Calculated properties

An ordered monolayer of the amine C4H11N (R-NH2 → RNH2*, R = butyl) on clean AlN(10-10) (packing density 2.59 molecules/nm², 2 per supercell) was studied in rev-vdW-DF2 (remark: this kind of calculation missed its lab check; such changes were mostly too negative; protons moved, so the layer isn't quite the equation's product), where its work function shift ΔΦ on coating (vacuum-level step, excluding band bending) equals -1.10 eV.
A Zn atom (bonded to 4 O at 1.89 to 2.03 Å) in amorphous Ga-Zn oxide (Ga:Zn = 2:1) (defect-free, quenched sample 5) was studied in DFT-r2SCAN (remark: such values missed their lab check; a learned potential made the glass), where its ⁶⁷Zn C_Q equals -22.8 MHz and its EFG asymmetry parameter η equals 0.29.
Within DFT-PBEsol, a kink in the [1-11]-directed step bounding the (110) terrace of cubic nickel monoaluminide (Pm-3m) (non-reconstructed vicinal (10 7 -2), kinks 11.6 Å apart, terraces 8.5 Å wide, Al-rich kink (ΔN_Al = +0.5 vs. crystal plus terraces)) is found to have a drop in kink creation energy on geometry optimisation of -29 meV and an additional missing neighbours per kink compared with the unkinked step (within 2.98 Å) of 0.67.
a bilayer of α-In2Se3-type In2Te3 (fourfold side down) sliding from AbBcA BcCaB to AbBcA CaAbC stacking (sites lettered from the bottom, anions in capitals) was studied in DFT (LDA) (remark: not checked against measurements; rough, as the gap is nearly or fully closed; a layer's own planes slip at some shifts, so it may keep its form only by symmetry), where its change in electrostatic potential difference across the slab (vacuum above minus vacuum below) equals 50.2 mV, its reversible 2D polarisation P⊥ (half the absolute change in perpendicular dipole moment per unit area) equals 0.222 pC/m and its peak interlayer shear stress (out of AbBcA BcCaB stacking) equals 612 MPa.
An N atom (bonded to 3 Si at 1.71 to 1.83 Å; 3.1 Å from the defect's centre; 0.4 Å into the Si from the interface) at an N vacancy with added 2 F (charge +1; 0.2 Å into the Si from the interface) in a stack of Si3N4 on Si(001) was studied in PBEsol ΔSCF on HSE06 geometries (remark: atoms' shifts narrowly missed their lab check; one small model of the interface), where its EB(N 1s, with defect) − EB(N 1s, same atom without defect) equals 0.43 eV, its contribution of initial-state effects to the nitrogen 1s XPS shift compared with the same atom without the defect equals 0.58 eV and its N 1s chemical shift due to final-state effects, relative to the same atom in the defect-free system equals -0.15 eV.
Within DFT-HSE06, a vacant Si site near the boundary between SiO2 and a Si(111) substrate (4.0 Å deep on the Si side of interface 1, 4 Si bonds at the site) (remark: one site in one model; one charge is only metastable; a nearby site is lower; a lower state of another sort isn't counted; this method missed its lab check) is found to have a vertical CTL (-1 → -2) referenced to the Si VBM of 1.32 eV, a Franck-Condon shift in the final state of the -1 → -2 charge transition of 0.18 eV, a vertical CTL (-2 → -1) referenced to the Si VBM of 0.79 eV, a Franck-Condon shift in the final state of the -2 → -1 charge transition of 0.36 eV and a mass-weighted distortion ΔQ (-1/-2) of 4.4 amu^½ Å.
Within rev-vdW-DF2, the reaction Si3H8* → SiH3SiH2* + SiH3* on Si-terminated C54-TiSi2(111) precovered with 10.3 CH3 per nm² (1.36 nm² cell) (remark: this method missed its lab check on clean surfaces' barriers; the layer has a lower arrangement that the search missed; the surface itself rearranges; may include a further rebuilding of the surface; only an estimate, as no saddle converged; it binds differently on the clean surface) is found to have a ΔΔE_TS (covered − clean, each vs. gas phase) of 3.05 eV.
Within HSE06-D3(BJ)//r²SCAN+rVV10, the etch step (*Si)2(*SiBr)SiBr + H2O(g) + H2O(g) → (*Si)2(*SiBr)Si(OH) + HBr(g) + H2O(g) (H2O replacing Br, with a second H2O as the proton's relay) on silicon (100) surface in the 2×1 reconstruction with one bromine atom at each end of every dimer (in-plane cell area of 1.18 nm²) (remark: its k-points omit Γ, so the gap may be too wide) is found to have a calculated band gap of the thin slab before the reaction step, including surface states of 1.93 eV, an E_HOMO (slab, before reaction, vs. vacuum) of -6.26 eV, a slab LUMO energy vs. vacuum before the reaction step of -4.33 eV, a calculated gap between the highest occupied and lowest unoccupied levels of the thin slab, surface states included, after the step and loss of any gaseous product of 1.92 eV, an E_HOMO − E_vac of the slab (after the step, any gaseous product desorbed) of -6.27 eV and a slab LUMO energy vs. vacuum after reaction, with any gas-phase product removed of -4.34 eV.
Within r²SCAN+rVV10//rev-vdW-DF2, the reaction H2O* → OH* + H* on Ir(111) precovered with 3.1 acac per nm² (1.61 nm² cell, acac: acetylacetonate) (remark: the same calculation in rev-vdW-DF2 missed its lab check on clean surfaces' barriers; the layer rearranges into a lower form than its reference; the layer has a lower arrangement that the search missed; the barrier may be too high, as the path starts above the reactants' lowest state; counts from the reactant's rearranged layer; the top may be too high, as its layer is in a higher form than the reactant's; the search may have missed a lower arrangement of the layer) is found to have a reaction barrier measured from the adsorbed reactant of 1.07 eV.
Within binary-encounter-Bethe (BEB) theory on Hartree-Fock orbitals with an ωB97M-V threshold, gaseous TaOI (name: iodooxotantalum) (remark: not checked against measurements; a ground state's spin is unsure) is found to have a 8 eV total electron ionisation (EI) cross-section of 0.0118 Å².
Within r²SCAN+rVV10//rev-vdW-DF2, SiH3SiHSiH3 adsorbed on the F-precovered (14.5 nm⁻²), Si-terminated (112) surface of tetragonal MoSi2 (A = 1.24 nm²) (remark: the same calculation in rev-vdW-DF2 missed its lab check on clean surfaces; the surface itself rearranges; the layer rearranges into a higher form than its reference, and a lower one may exist; the layer has a lower arrangement that the search missed; may include a further rebuilding of the surface) is found to have a ΔE_form (ref. SiH4(g) and H2(g)) of 0.16 eV and an adsorption energy difference from the bare surface (positive if weaker) of 1.25 eV.
Within RPBE + transition-state theory with a kT/h prefactor, a Ge_2Si≡Ge• centre near the interface of SiO2 on relaxed Si0.25Ge0.75(001) (0.5 Å into the Si0.25Ge0.75 from interface 2, total charge 0, reaction: Ge-H + HF → Ge-F + H2) (remark: one path at one site in one model; the products have a lower arrangement; not checked against measurements) is found to have a log10(k_rev/s⁻¹) with zero-point energy correction at 125 °C of 2.2 and a log10(k_rev/s⁻¹) with zero-point energy correction at 400 °C of 6.8.
Within DFT-HSE06, interstitial B near the Si4O5N2/Si(001) interface (0.5 Å into the amorphous Si4O5N2 from interface 2, bonded to 1 O + 2 Si at charge +1, bonded to 1 N + 1 O + 1 Si at charge -1) (remark: one site in one model; includes a wider rearrangement of the stack; its depth differs with its charge; this method missed its lab check) is found to have an effective U for charge state 0 of -0.31 eV.
A C atom (bonded to O and Mo, and to O of the surface) of intact adsorbed Mo(CO)6 on bare, unpassivated (001) surface of the monoclinic polymorph of HfO2 (coverage = 0.95/nm2) was studied in r²SCAN on r²SCAN+rVV10 geometries (remark: the surface is metastable, as it has a lower form; a bond of the surface opens), where its ground-state Bader charge of C equals 1.18 e, its Bader charge on C in the core-hole state, including the charge of the hole equals 0.36 e and its ΔN_Bader of the adsorbate (core-hole state minus ground state, overestimates charge transfer) equals 0.73.
Within DLPNO-CCSD(T)/CBS//B3LYP-D4 plus ωB97M-V/SMD solvation, F⁻-induced W–O bond scission in the WO3 model cluster WO2(OH)-OWO2OH in water (3 additional explicit water molecules, 1 M etchant, alternative to the lowest pathway found, incoming group binds to the metal first) (remark: this method missed its lab check; the metal has fewer neighbors than in many solids, so may react far more easily than its film; the metal may hold too few waters; ωB97M-V's barriers on metals are below measured ones; forms with a further bridge, which can be much lower, were left out) is found to have a free energy of activation ΔG_act (25 °C, max. rise from reactants or any prior minimum) of 48.1 kJ/mol.
The band of the symmetric C-H stretch of CH2 bonded to C and O (one mode per cell) at the reacting site after the step O-H* + SiMe3(OEt) → O-SiMe2(OEt)* + CH4 on hydroxylated (101) face of α-cristobalite SiO2 with 4.9 OH nm⁻² present as single silanols (simulation cell of 1.6 nm²) was studied in DFT-PBEsol (remark: such values missed their lab check in r2SCAN+rVV10; the product may have lower forms), where its harmonic vibrational frequency equals 2923 cm^-1.
Within r²SCAN+rVV10//rev-vdW-DF2, SiH3SiH2 on CoSi2(111), Si termination, precovered with 3.4 (EtCp) per nm² (A = 1.49 nm²) (remark: the same calculation in rev-vdW-DF2 missed its lab check on clean surfaces; a bond is so stretched that an adsorbate may be little more than its pieces; the layer has a lower arrangement that the search missed; the clean surface was searched harder than the layer; the clean surface's cell may differ in width) is found to have an adsorption energy difference from the bare surface (positive if weaker) of 1.44 eV.
Within optB88-vdW//rev-vdW-DF2, the reaction Ti(N(CH3)2)3Cp(g) + SiH4(g) → TiSi(s) + 3 CH3NCH2(g) + 5/2 C2H4(g) + H2(g) (remark: this method missed its lab check, putting depositions too far uphill) is found to have a ΔE_elec of reaction of 4.30 eV, a ΔG_rxn (200 °C, each gas at 1 bar) of 0.69 eV, a ΔG_rxn (300 °C, each gas at 1 bar) of -0.01 eV and a ΔG_rxn (400 °C, each gas at 1 bar) of -0.71 eV.
An In atom (bonded to 6 O; 3.77 Å from the defect) at interstitial H (charge +1; as a hydroxyl; nearest metals Ga at 2.4 Å, Ga at 2.7 Å, Ga at 2.7 Å, Ga at 3.4 Å and In at 3.5 Å) in In-Ga-Zn oxide (amorphous, 2:3:1 metal atomic ratio) was studied in LAK on r²SCAN geometries (remark: such values missed their lab check, which had only other elements; a learned potential made the glass), where its nuclear quadrupole interaction constant C_Q(¹¹⁵In) equals -298 MHz.
Within DFT-HSE06, an O vacancy with added 2 H near the interface of SiO2 on the polar faces of 4H-SiC (a-SiO2, 5.0 Å from interface 1 with the Si-terminated (0001) face of 4H-SiC) (remark: one site in one model) is found to have a net magnetic moment (spin only) in charge state 0 of 0.00 Bohr magnetons.
Within HSE06+D3(BJ), interstitial H close to the interface between an h-BN overlayer and monolayer WSe2 (interface 2, 0.5 Å deep in monolayer WSe2, binds 1 N when in charge state +1 and 1 B when in charge state -1) (remark: one site in one model) is found to have a net magnetic moment (spin only) in charge state -1 of 0.00 Bohr magnetons, a length of the shortest bond formed by the H atom, with B, charge state -1 of 1.270 Å and a Q(H) from IAO analysis, charge state -1 of -0.13 e.
Within HSE06 on r²SCAN geometries, a Zn atom (bonded to 3 O; to 4 O without the defect; 3.46 Å from the defect) at an O vacancy holding two H (charge +2; as one H on metal and a hydroxyl; the missing O was bonded to 2 In and 2 Zn; nearest metals In at 2.1 Å, In at 2.2 Å, Zn at 2.6 Å, Zn at 3.1 Å and Zn at 3.2 Å) in In-Ga-Zn oxide (amorphous, 2:1:3 metal atomic ratio) (remark: such values missed their lab check; a learned potential made the glass) is found to have a ⁶⁷Zn C_Q of 51.4 MHz.
An In atom (bonded to 5 O; to 6 O without the defect; 3.86 Å from the defect) at an O vacancy holding one H (charge -1; as H on metal; the missing O was bonded to 1 In and 2 Zn; nearest metals Zn at 1.6 Å, Zn at 1.8 Å, In at 1.8 Å, Zn at 2.8 Å and In at 2.9 Å) in In-Ga-Zn oxide (amorphous, 1:1:4 metal atomic ratio) was studied in HSE06 on r²SCAN geometries (remark: such values missed their lab check, which had only other elements; a learned potential made the glass; metals trap two of the electrons, and in HSE06 such forms are almost never as stable as charge +1), where its nuclear quadrupole interaction constant C_Q(¹¹⁵In) equals 176 MHz.
Within harmonic transition-state theory on RPBE//rev-vdW-DF2, the splitting of surface-bound HCHO into surface-bound CH2 and O on the rhodium (111) surface already carrying 1.9 ethylcyclopentadienyl ligands per square nanometer (A = 1.57 nm²) is found to have a log10 of the forward rate constant in s⁻¹ at 200 °C of 6.0, a log10 of the forward rate constant in s⁻¹ at 300 °C of 7.2, a log10 of the forward rate constant in s⁻¹ at 400 °C of 8.1 and a log10 kb (s⁻¹ per site, unit coverages) at 300 °C of 0.0.
ML SnTe (structure type: SnS) (at -2% strain along the armchair axis with the other axis held, in a form that is relaxed from a start with the two planes slid opposite ways, and the metals close together between the chalcogens, on the polar form's lattice) was studied in DFT-r2SCAN (remark: not checked against measurements), where its relative energy (polar phase set to zero) equals 162.38 meV per 4-atom cell.
Within DFT-HSE06, substitutional W on an Ga site with added F near the amorphous HfO2/amorphous InGaZnO4 interface (2.8 Å from interface 1 on the amorphous InGaZnO4 side) (remark: one site in one model; this method missed its lab check) is found to have an isotropic hyperfine coupling constant A_iso of the 183W nucleus with the most spin density, charge state +1 of -118.3 MHz.
Within ωB97X-D3(BJ), the gas-phase TS for protolytic formation of SiBr3OC(CH3)(O) from SiBr4 and CH3C(O)OH with release of HBr (singlet reaction channel) is found to have a r(Si–Br) for the bond being broken of 2.82 Å, a Si-Br Mayer bond order (breaking bond) of 0.43, a r(H–O) for the bond being broken of 1.13 Å, a H-O Mayer bond order (breaking bond) of 0.56, a forming Si–O bond length of 1.72 Å and a Mayer bond order of the developing silicon–oxygen bond of 0.93.
Vacancy-mediated Sc diffusion in cubic tungsten (Im-3m) (substituting for W, as a complex with a vacant W site) was studied in DFT-r2SCAN (remark: not checked against measurements), where its migration barrier in all three dimensions equals 1.89 eV, its highest transition-state energy among the impurity hops, referenced to the ground-state impurity–vacancy complex equals 0.88 eV and its impurity–vacancy binding energy (positive if attractive) equals 0.10 eV.
Interstitial Co in ZrO2 (Pca21) was studied in DFT-r2SCAN, where its QTAIM charge of the Co atom with the defect in the -3 charge state equals -0.32 e.
Within rev-vdW-DF2, the band of the Ga-O stretch of OH bonded to Ga (the lower in wavenumber of 2 such; one mode per cell) at the reacting site after the step O-H* + O-AlMe2* → (O)2AlMe* + CH4 (earlier: AlMe3 monomer binds at O-H and loses Me as CH4) on amorphous InGaZnO4 with 6.9 OH per nm² (1.2 nm² cell) (remark: such values missed their lab check in r2SCAN+rVV10; one small patch, and a learned potential made the glass; the product may have lower forms) is found to have a harmonic vibrational frequency of 588 cm^-1.
Within r²SCAN+rVV10, the ligand transfer O* + NbCl5 → O-NbCl4* + Cl*, which hands Cl to a top Sn atom (originally bonded to 5 O) on bare rutile SnO2(110) (1.29 nm² cell) (remark: sensitive to the slab's thickness) is found to have a bond distance of the new Cl–Sn bond in the final state of 2.36 Å and a bond distance of the new Nb–O bond in the final state of 1.85 Å.
A freestanding 1.08-nm-thick (0001)-oriented thin film of hexagonal osmium (P63/mmc) (5 atomic planes, ordered array of 7.7 O adatoms per nm² on the upper surface, at 300 K, current flow in the [1-100] direction) was studied in PBEsol on rescaled r²SCAN geometries (remark: not checked against measurements), where its ballistic conductance per unit width equals 16.7 G₀/nm, its Sharvin conductance per unit area equals 1.20 ×10¹⁵ S/m², its ballistic conductance per unit area normalised by its bulk value equals 1.06, its fraction of bulk conductivity at the same constant scattering time equals 0.749 and its fraction of the adsorbate-free film's ballistic conductance along the same lattice direction equals 0.761.